{"compound": "La2SrTeO7", "space_group": "P21/c", "method": "r2SCAN shifted to the HSE06 gap", "optical absorption edge at 1 μm⁻¹ (direct transitions only) [eV]": 5.15, "computed energy difference ΔE (absorption onset minus band gap) [eV]": 0.34, "optical absorption edge at 10 μm⁻¹ (direct transitions only) [eV]": 5.78, "direct-transition absorption coefficient α(589 nm) [per μm]": 0.00, "theoretical maximum power conversion efficiency of a 0.5 μm thick solar cell from direct absorption [%]": 0.0}
{"compound": "In3K2RbBr6", "space_group": "C2/m", "method": "r2SCAN+rVV10 shifted to the HSE06 gap", "optical absorption edge at 1 μm⁻¹ (direct transitions only) [eV]": 3.58, "computed energy difference ΔE (absorption onset minus band gap) [eV]": 0.22, "optical absorption edge at 10 μm⁻¹ (direct transitions only) [eV]": 4.11, "direct-transition absorption coefficient α(589 nm) [per μm]": 0.00, "theoretical maximum power conversion efficiency of a 0.5 μm thick solar cell from direct absorption [%]": 1.1}
{"compound": "SnTl2F4", "space_group": "P21/m", "method": "r2SCAN shifted to the HSE06 gap", "optical absorption edge at 1 μm⁻¹ (direct transitions only) [eV]": 3.38, "computed energy difference ΔE (absorption onset minus band gap) [eV]": 0.21, "optical absorption edge at 10 μm⁻¹ (direct transitions only) [eV]": 3.41, "direct-transition absorption coefficient α(589 nm) [per μm]": 0.00, "theoretical maximum power conversion efficiency of a 0.5 μm thick solar cell from direct absorption [%]": 1.7}
{"compound": "PbBiO2Br", "space_group": "Cmcm", "method": "r2SCAN shifted to the HSE06 gap", "optical absorption edge at 1 μm⁻¹ (direct transitions only) [eV]": 3.34, "computed energy difference ΔE (absorption onset minus band gap) [eV]": 0.47, "optical absorption edge at 10 μm⁻¹ (direct transitions only) [eV]": 4.26, "direct-transition absorption coefficient α(589 nm) [per μm]": 0.00, "theoretical maximum power conversion efficiency of a 0.5 μm thick solar cell from direct absorption [%]": 1.8}